{"compound": "La3SbO7", "space_group": "#63", "system": "neutral H in an interstitial position, 44-site supercell, all Δμ = 0 relative to the elemental phases", "method": "MACE-MPA-0 (machine-learned potential)", "formation enthalpy [eV]": 0.28}
{"compound": "Ba2Al3", "space_group": "#2", "system": "neutral Al monovacancy (site 1 of 2), 30-atom supercell, Ba-rich conditions", "method": "DFT (r2SCAN)", "formation enthalpy [eV]": 0.52}
{"compound": "Mg2TaPd9", "space_group": "#123", "system": "neutral Pd monovacancy (site 3 of 4), 24-site supercell, all Δμ = 0 relative to the elemental phases", "method": "r2SCAN-L", "remark": "doubtful: it includes the strain energy of another functional's geometry", "formation enthalpy [eV]": 1.38}
{"compound": "Ru2IrSi3", "space_group": "P4/mmm", "system": "neutral Ir vacancy, 24-atom cell, from the pure elements", "method": "TPSS", "remark": "doubtful: it includes the strain energy of another functional's geometry", "formation enthalpy [eV]": 0.69}
{"compound": "AgIn3As2Se2", "space_group": "#115", "system": "neutral Ag monovacancy, 32-site supercell, all Δμ = 0 relative to the elemental phases", "method": "SG4", "formation enthalpy [eV]": 0.68}
{"compound": "Cu2HgBr3I", "space_group": "#1", "system": "neutral Br-on-I antisite, 35-site supercell, all Δμ = 0 relative to the elemental phases", "method": "hybrid DFT (HSE06)", "remark": "doubtful: it includes the strain energy of another functional's geometry", "formation enthalpy [eV]": -0.19}
{"compound": "ZrBr2I2", "space_group": "#2", "system": "neutral Cu in an interstitial position, 30-site supercell, all Δμ = 0 relative to the elemental phases", "method": "r2SCAN+D3(BJ)", "formation enthalpy [eV]": 1.47}
{"compound": "Ba2La2ZnW2O12", "space_group": "R-3", "system": "neutral La vacancy, 38-atom cell, from the pure elements", "method": "r2SCAN+D3(BJ)", "remark": "doubtful: it includes the strain energy of another functional's geometry", "formation enthalpy [eV]": 14.14}
{"compound": "Sr2TaNbO6", "space_group": "#123", "system": "neutral Nb-on-Sr antisite, 40-site supercell, all Δμ = 0 relative to the elemental phases", "method": "DFT (r2SCAN)", "formation enthalpy [eV]": 5.12}
{"compound": "Sc6ZrS8", "space_group": "#225", "system": "neutral S self-interstitial, 30-site supercell, all Δμ = 0 relative to the elemental phases", "method": "hybrid DFT (HSE06)", "remark": "doubtful: it includes the strain energy of another functional's geometry", "formation enthalpy [eV]": 2.11}
{"compound": "Ga3Al5P5As3", "space_group": "#8", "system": "neutral P monovacancy (site 1 of 5), 32-site supercell, all Δμ = 0 relative to the elemental phases", "method": "DFT (PBEsol)", "formation enthalpy [eV]": 3.31}
{"compound": "In8Te3Se4S", "space_group": "#6", "system": "neutral O in an interstitial position, 32-site supercell, all Δμ = 0 relative to the elemental phases", "method": "r2SCAN+D3(BJ)-ATM", "formation enthalpy [eV]": -1.87}
{"compound": "LaIrZn11", "space_group": "#2", "system": "neutral Ir-on-Zn antisite (next to 10 Zn), 26-site supercell, all Δμ = 0 relative to the elemental phases", "method": "hybrid DFT (HSE06)", "remark": "doubtful: it includes the strain energy of another functional's geometry", "formation enthalpy [eV]": -0.87}
{"compound": "Ru2RhPt", "space_group": "#99", "system": "neutral Pt-on-Rh antisite, 32-site supercell, all Δμ = 0 relative to the elemental phases", "method": "vdW-DF-cx", "remark": "doubtful: it includes the strain energy of another functional's geometry", "formation enthalpy [eV]": -0.18}
{"compound": "Hf2Zr3C2N3", "space_group": "#8", "system": "neutral N monovacancy (site 3 of 3), 30-site supercell, all Δμ = 0 relative to the elemental phases", "method": "hybrid DFT (HSE06)", "remark": "doubtful: it includes the strain energy of another functional's geometry", "formation enthalpy [eV]": 2.94}
{"compound": "Ba2Au3Zn4Sn", "space_group": "#21", "system": "neutral Zn-on-Au antisite (4-fold site), 30-site supercell, all Δμ = 0 relative to the elemental phases", "method": "optPBE-vdW", "remark": "doubtful: it includes the strain energy of another functional's geometry", "formation enthalpy [eV]": 0.51}
{"compound": "Hf6RuGa2", "space_group": "#189", "system": "neutral Ga monovacancy, 27-site supercell, all Δμ = 0 relative to the elemental phases", "method": "DFT (r2SCAN)", "formation enthalpy [eV]": 3.43}
{"compound": "InGa3Al4Se8", "space_group": "#156", "system": "neutral Ga monovacancy (site 3 of 3), 48-site supercell, all Δμ = 0 relative to the elemental phases", "method": "DFT (LDA)", "remark": "doubtful: it includes the strain energy of another functional's geometry", "formation enthalpy [eV]": 1.90}
{"compound": "Li2HgHF6", "space_group": "C2/m", "system": "neutral Li interstitial, 30-atom cell, from the pure elements", "method": "DFT (r2SCAN)", "remark": "doubtful", "formation enthalpy [eV]": -5.02}
{"compound": "Mg2Cd2S3Te", "space_group": "#160", "system": "neutral Cd monovacancy (site 1 of 2), 32-site supercell, all Δμ = 0 relative to the elemental phases", "method": "hybrid DFT (HSE06)", "remark": "doubtful: it includes the strain energy of another functional's geometry", "formation enthalpy [eV]": 4.52}
{"compound": "Ta2W2SSe7", "space_group": "#6", "system": "neutral Se monovacancy (site 7 of 7), 24-site supercell, all Δμ = 0 relative to the elemental phases", "method": "r2SCAN+rVV10", "formation enthalpy [eV]": 3.44}
{"compound": "La5Rh2Au", "space_group": "Fmmm", "system": "neutral Au-on-Rh antisite (site 1 of 2), 32-atom cell, from the pure elements", "method": "DFT (r2SCAN)", "formation enthalpy [eV]": 0.06}
{"compound": "La2Pd2Au3", "space_group": "C2/m", "system": "neutral Pd vacancy, 28-atom cell, from the pure elements", "method": "PET-MAD-S 1.6 (machine-learned potential)", "formation enthalpy [eV]": 0.97}
{"compound": "InGa5Al2P8", "space_group": "#6", "system": "neutral P self-interstitial, 32-site supercell, all Δμ = 0 relative to the elemental phases", "method": "hybrid DFT (HSE06)", "remark": "doubtful: it includes the strain energy of another functional's geometry", "formation enthalpy [eV]": 3.88}